DFT results

Crystal	Case	Method	Remark	Shortest bond length Ni-Al [Å]	Longest bond length Ni-Al [Å]	Shortest bond length Ni-Ni [Å]	Longest bond length Ni-Ni [Å]	Bond length Ni-C (to the adsorbate) [Å]	Bond length Ni-Ni (to the adsorbate) [Å]
clean (110) surface of NiAl	surface Ni atom (bonded to 6 Al and 3 Ni, and to C and Ni of the adsorbate; level with the adsorbate-free surface's top heavy atom; one of 2 alike) beside intact adsorbed Ni(CO)4, areal coverage of 1.08 per square nanometer	r²SCAN+rVV10	partly dissociated, with a bond stretched by over 18%; at best metastable, as a reacted form is lower	2.42	2.67	2.66	2.88	1.78	2.51